r2SCAN gives vacancy-assisted Li migration in IrSi (space group Pnma) (at a Si lattice site with a paired Si vacancy, cell axes ordered b < a < c) a net Bader charge of the Li atom in the transition state of 0.83 e, a magnetic moment of Li at the transition state of 0 μ_B, a saddle-point relaxation volume of -2.1 Å^3, a nearest lithium-silicon distance at the transition state of 2.35 angstrom and a nearest lithium-iridium distance at the transition state of 2.43 angstrom.
r2SCAN predicts that the point defect Li$_{\mathrm{i}}$ in IrO$_2$ (space group P4$_2$/mnm) has a q$_{Bader}$(Li) of 0.86 e, a local magnetic moment on Li of 0 μ_B, a V$_{rel}$ of 5.1 Å^3 and a nearest Li–O separation of 1.84 angstrom.
r2SCAN gives the Li$_{\mathrm{Al}}$–H$_{\mathrm{i}}$ center in wurtzite AlN (charge -1, atom: Li with 1 H at 1.76 Å, 4 N at 1.92 to 2.36 Å and 3 Al at 2.56 to 2.57 Å, part of the defect) a net Bader charge on Li in the ground state of 0.81 e.
r2SCAN gives the As$_{\mathrm{N}}$–Li$_{\mathrm{i}}$ center in wurtzite GaN (space group P6$_3$mc) (charge +1, atom: Li with 3 N at 1.98 to 2.00 Å, 6 Ga at 2.35 to 2.45 Å and 1 As at 2.56 Å, part of the defect) a net Bader charge on Li in the ground state of 0.81 e.
r2SCAN gives Li migration by the vacancy mechanism in HfB2 (space group P6/mmm) (on Hf's site, paired with a vacancy of Hf) a net atomic charge of Li from Bader analysis, lowest-energy state of 0.88 e, a μ(Li) in the lowest-energy state of 0 μ_B, a relaxation volume in the lowest-energy state of -4.8 Å^3, a shortest Li-B distance in the lowest-energy state of 2.48 angstrom and a shortest Li-Hf distance in the lowest-energy state of 3.11 angstrom.
r2SCAN predicts that an Li atom inserted into amorphous Ir$_{45}$Ta$_{55}$ (initial guess: largest voids, structure relaxed, mean across sites) (remark: a learned potential made the glass) has a Bader charge of Li at its equilibrium site of 0.80 e, a Bader atomic volume of Li in the relaxed resting position of 2.6 Å^3, a magnetic moment on Li at its relaxed site of 0 μ_B and a d$_{min}$(Li–X) at rest, X = any neighbouring atom of 2.33 angstrom.
r2SCAN gives the Ge$_{\mathrm{Si}}$–Li$_{\mathrm{i}}$ center in low quartz (SiO$_2$) (charge +1, atom: Li with 4 O at 1.93 to 1.98 Å and 2 Si at 2.56 to 2.59 Å, part of the defect) a net Bader charge on Li in the ground state of 0.87 e.
r2SCAN gives Ni-site Li in amorphous Ni$_{50}$Ta$_{50}$ (averaged over sites) (remark: a learned potential made the glass) a net atomic charge of Li from Bader analysis of 0.81 e, a Li Bader volume of 2.7 Å^3, a Li magnetic moment of 0 μ_B and a first-neighbour distance of the Li atom of 2.29 angstrom.